Within HSE, the (011) surface of BaVO2(AsO4) (space group P21/c) (ending in O over O and BaAs, from the bulk band edges) is found to have an electron affinity of 3.99 eV.
Within DD-RSH-CAM, interstitial hydrogen (H_i) in orthorhombic MgTa2O6 (space group Pbcn, #60) is found to have a transition level above valence band (+1/0) of 5.67 eV, a transition level below conduction band (+1/0) of 1.47 eV, a transition level above valence band (0/-1) of 5.93 eV and a transition level below conduction band (0/-1) of 1.21 eV.
Interstitial Li in Sr2(NO3)(OH)3 (space group P-62m) was studied in r²SCAN with HSE06 band edges, where its transition level above valence band (+1/0) equals 2.81 eV and its transition level below conduction band (+1/0) equals 1.93 eV.
Within r²SCAN, a neutral boron vacancy (V_B) in orthorhombic MoFe2B4 (space group Immm, #71) (4i site at (0, 0, 0.43), B-rich conditions) is found to have a unrelaxed formation energy of 0.81 eV and a change of net moment of 0.6 μB.
The (001) facet of tetragonal NiCu2Zn5 (space group I4/mmm, #139) (a half-occupied layer of Zn termination above 2 Cu and, on the other side, a half-occupied layer of Zn termination above NiZn) was studied in r²SCAN, where its mean surface energy equals 1.49 J/m² and its mean tensile surface stress averaged over directions equals 0.1 N/m.
A sulfur vacancy (V_S) in orthorhombic Mg2CdSeS2 (space group Cmc21, #36) was studied in HSE (remark: further charges may be stable), where its transition level above valence band (+2/0) equals 1.81 eV and its transition level below conduction band (+2/0) equals 1.63 eV.
The (100) facet of tetragonal Sr3SnS4 (space group I4/mmm, #139) (Sr3SnS4 termination above Sr3SnS4, from the bulk band edges) was studied in HSE, where its electron affinity equals 2.29 eV.
The (131) facet of orthorhombic ScZr2Cu3Al3 (space group Amm2, #38) (CuAl termination above Zr and, on the other side, 2 Cu termination above ScZr) was studied in r²SCAN, where its mean surface energy equals 1.75 J/m² and its mean tensile surface stress averaged over directions equals 1.6 N/m.
Within r²SCAN, a neutral phosphorus vacancy (V_P) in triclinic CaP3 (space group P-1, #2) (2i site at (0.37, 0.68, 0.89), P-rich conditions) is found to have a defect formation energy of 1.54 eV.
The (100) surface of B2 LaMg (space group Pm-3m) (ending in La over Mg) was studied in r²SCAN, where its work function equals 2.46 eV.
Oxygen-site carbon adjacent to zirconium-site titanium (C_O–Ti_Zr) in monoclinic ZrO2 (space group P21/c, #14) was studied in HSE, where its metastable transition level above valence band (+2/+1) equals 3.40 eV, its metastable transition level below conduction band (+2/+1) equals 1.81 eV, its metastable transition level above valence band (+1/0) equals 3.16 eV, its metastable transition level below conduction band (+1/0) equals 2.05 eV, its metastable transition level above valence band (0/-1) equals 3.40 eV and its metastable transition level below conduction band (0/-1) equals 1.81 eV.
Within r²SCAN, the (11-21) facet of hexagonal Gd2Zn6Ge3 (space group P-62m, #189) (a half-occupied layer of Zn termination above 4 Zn) is found to have a work function of 3.89 eV.